sublimation Hf2(C8H14NO2)2(OiPr)6(s) → Hf2(C8H14NO2)2(OiPr)6(g) (C8H14NO2 has SMILES COCCN=C(C)C=C(C)[O-]), molecular solid of P1̄ symmetry, primitive cell containing 1 formula unit, packing assumed from the corresponding zirconium compound by rev-vdW-DF2 (remark: this method missed its lab check on differences between like compounds; this functional's sublimation energies depend on the pseudopotentials) -> static sublimation energy without vibrational contributions 196.9 kJ/mol, enthalpy of sublimation at 298 K 194.2 kJ/mol, static sublimation energy without molecular relaxation 221.3 kJ/mol, energy change upon gas-phase geometry optimization of a molecule extracted from the crystal -24.4 kJ/mol
solid Sm(hfac)3(C3H4N2)2 (C3H4N2 has SMILES c1cn[nH]c1), molecular crystal, space group P21/c, Z = 4 in the primitive cell by r2SCAN+rVV10//rev-vdW-DF2 (remark: the same calculation in rev-vdW-DF2 missed its lab check on differences between like compounds) -> static sublimation energy without vibrational contributions 180.3 kJ/mol, latent heat of sublimation at 298 K, estimated by subtracting 2RT from the static energy 175.4 kJ/mol
solid Hf(C11H23N2)(C5Me5)(Me)2 (C11H23N2 has SMILES CCN=C([N-]C(C)(C)C)C(C)(C)C), hypothetical molecular crystal built by substitution in the Zr analogue's structure, P21/c, 4 f.u. in the primitive cell, crystallographic disorder replaced by an ordered arrangement by rev-vdW-DF2 (remark: this method missed its lab check on differences between like compounds; this functional's sublimation energies depend on the pseudopotentials) -> static sublimation energy without vibrational contributions 136.5 kJ/mol, latent heat of sublimation at 298 K, estimated by subtracting 2RT from the static energy 131.6 kJ/mol, static sublimation energy without molecular relaxation 140.1 kJ/mol, energy change upon gas-phase geometry optimization of a molecule extracted from the crystal -3.6 kJ/mol
sublimation Ga2(C4H7O3)2(Me)4(s) → Ga2(C4H7O3)2(Me)4(g) (C4H7O3 has SMILES COC(=O)C(C)[O-]), molecular crystal structure, sp. gr. P21, primitive cell containing 2 f.u. by rev-vdW-DF2 (remark: this method missed its lab check on differences between like compounds; this functional's sublimation energies depend on the pseudopotentials) -> static sublimation energy without vibrational contributions 118.8 kJ/mol, enthalpy of sublimation at 298 K 114.1 kJ/mol, static sublimation energy without molecular relaxation 126.8 kJ/mol, energy change upon gas-phase geometry optimization of a molecule extracted from the crystal -7.9 kJ/mol
sublimation 1/2 Ga2(NHtBu)2(NMe2)4(s) → GaC8H22N3(g), P21/c molecular solid, 2 f.u. in each primitive cell, hypothetical packing borrowed from the analogous aluminum compound by PBE0-D4//rev-vdW-DF2 (remark: the same calculation in rev-vdW-DF2 missed its lab check on differences between like compounds) -> static sublimation energy without vibrational contributions 160.1 kJ/mol, latent heat of sublimation at 298 K, estimated by subtracting 2RT from the static energy 155.1 kJ/mol
solid Ti(C13H21)2H (C13H21 has SMILES Cc1c(C)c(C)[c-](C(C)(C)C)c1C), molecular solid, space group P1̄, 4 f.u. per primitive cell, ordered approximation to the disordered crystal by r2SCAN+rVV10//rev-vdW-DF2 (remark: the same calculation in rev-vdW-DF2 missed its lab check on differences between like compounds) -> static sublimation energy without vibrational contributions 144.0 kJ/mol, latent heat of sublimation at 298 K, estimated by subtracting 2RT from the static energy 139.0 kJ/mol
the sublimation 1/2 Mg2(hmds)2(C7H12N3)2(s) → MgC13H30N4Si2(g) (C7H12N3 has SMILES C1CN=C2[N-]CCCN2C1), molecular crystal, space group Pbca, 4 formula units per primitive cell, an ordered model of a disordered crystal by r2SCAN-D4//rev-vdW-DF2 (remark: the same calculation in rev-vdW-DF2 missed its lab check on differences between like compounds) -> static sublimation energy without vibrational contributions 191.8 kJ/mol, latent heat of sublimation at 298 K, estimated by subtracting 2RT from the static energy 186.8 kJ/mol
solid Fe(C12H13)(C5H5) (C12H13 has SMILES C1=CC(CCc2ccc[cH-]2)=CC1), molecular crystal, space group P21/c, 4 formula units per primitive cell, an ordered model of a disordered crystal by r2SCAN+rVV10//rev-vdW-DF2 (remark: the same calculation in rev-vdW-DF2 missed its lab check on differences between like compounds) -> static sublimation energy without vibrational contributions 129.8 kJ/mol, latent heat of sublimation at 298 K, estimated by subtracting 2RT from the static energy 124.8 kJ/mol
sublimation 1/2 Ti2(C7H17N2O)4O2(s) → TiC14H34N4O3(g) (C7H17N2O has SMILES CN(C)CC([O-])CN(C)C), molecular solid, space group C2/c, 2 f.u. per primitive cell, ordered approximation to the disordered crystal by r2SCAN-D4//rev-vdW-DF2 (remark: the same calculation in rev-vdW-DF2 missed its lab check on differences between like compounds) -> static sublimation energy without vibrational contributions 204.8 kJ/mol, latent heat of sublimation at 298 K, estimated by subtracting 2RT from the static energy 199.8 kJ/mol
sublimation Mn2(C7H12N3)2(C5H5)2(s) → Mn2(C7H12N3)2(C5H5)2(g) (C7H12N3 has SMILES C1CN=C2[N-]CCCN2C1), crystal of discrete molecules packed in P1̄, 1 f.u. in the primitive cell by rev-vdW-DF2 (remark: this method missed its lab check on differences between like compounds; the crystal's bond lengths may be wrong, to judge by measurements; this functional's sublimation energies depend on the pseudopotentials) -> static sublimation energy without vibrational contributions 183.6 kJ/mol, enthalpy of sublimation at 298 K 177.7 kJ/mol, static sublimation energy without molecular relaxation 187.8 kJ/mol, energy change upon gas-phase geometry optimization of a molecule extracted from the crystal -4.2 kJ/mol
sublimation 1/4 Cu4(C6H14PSe2)4(s) → CuC6H14PSe2(g) (C6H14PSe2 has SMILES CC(C)P(=[Se])([Se-])C(C)C), molecular crystal, space group P21/c, Z = 4 in the primitive cell by r2SCAN-D4//rev-vdW-DF2 (remark: the same calculation in rev-vdW-DF2 missed its lab check on differences between like compounds) -> static sublimation energy without vibrational contributions 213.5 kJ/mol, latent heat of sublimation at 298 K, estimated by subtracting 2RT from the static energy 208.5 kJ/mol
solid Y(hfac)3(C4H6N2)2 (C4H6N2 has SMILES Cn1ccnc1), hypothetical molecular crystal built by substitution in the Dy analogue's structure, C2/c, 2 f.u. in the primitive cell, crystallographic disorder replaced by an ordered arrangement by PBE0-D4//rev-vdW-DF2 (remark: the same calculation in rev-vdW-DF2 missed its lab check on differences between like compounds) -> static sublimation energy without vibrational contributions 146.2 kJ/mol, enthalpy of sublimation at 298 K 139.0 kJ/mol, D4 dispersion contribution to the static sublimation energy 150.0 kJ/mol